Computed values

With MACE-MPA-0 (machine-learned potential), we obtain for rhombohedral cesium bismuth oxide CsBiO2 (space group R-3m, no. 166) a lowest optical phonon at the zone centre (negative if imaginary) of -95.61 cm⁻¹.